orthorhombic MgZr₂O₅ (Cmcm, no. 63), -0.75% biaxial strain in the (001) plane by PBEsol → computed bandgap energy 4.4 eV
rhombohedral ZrGeO₄ (R3̄m, no. 166), +3.6% shear strain between [1-100] and [0001] by r²SCAN → computed bandgap energy 5.1 eV
trigonal GeBi₄Te₇ (P3̄m1, no. 164) by HSEsol → computed bandgap energy 0.7 eV; vs observed: band gap 0.21 eV (electrical resistivity)
monoclinic ordered In₀.₅Al₀.₂₅Ga₀.₂₅N (Pm, no. 6) by PBE → computed bandgap energy 0.6 eV
monoclinic ordered WSe₁.₅S₀.₅ (Cm, no. 8), -3% biaxial strain in the (100) plane by HSE06@PBE → computed bandgap energy 1.4 eV
TaMoS₂Se₂, freestanding sheet, +1% biaxial strain in its plane by PBE → computed bandgap energy 0.0 eV
4H-ZnS (P63mc) by HSE06@PBE → computed bandgap energy 3.2 eV; vs observed: band gap 3.85 eV (4H)
hexagonal MoCrS₄ (P6̄m2, no. 187) by HSEsol → computed bandgap energy 0.6 eV
HfO2 (P42/nmc), -3.6% biaxial strain in the (001) plane by GW (G₀W₀@PBE) → computed bandgap energy 5.9 eV; vs observed: unstrained HfO2 (phase not stated): band gap 5.5 eV (approximate)
orthorhombic In₂NP (Pmc2₁, no. 26), +1% uniaxial strain along [100] by PBE+D3(BJ) → computed bandgap energy 0.0 eV
orthorhombic VRuO₄ (Cmmm, no. 65), +2% biaxial strain in the (001) plane by PBEsol+U → computed bandgap energy 0.0 eV
β-quartz GeO2 (P6222) by HSE06@PBE → computed bandgap energy 5.2 eV; vs observed: GeO2 (amorphous): optical gap 5.63 eV
orthorhombic H₂HgSnO₄ (Pmc2₁, no. 26) by PBEsol → computed bandgap energy 0.2 eV
hexagonal antiperovskite SbBa₃N by PBEsol → computed bandgap energy 0.7 eV
vacancy-ordered double perovskite Rb₂SnBr₆ (Fm3̄m, no. 225), -2.25% biaxial strain in the (001) plane by AM05 → computed bandgap energy 1.1 eV
tetragonal Ag₇MnAs₄ (P4̄2m, no. 111) by PBEsol → computed bandgap energy 0.0 eV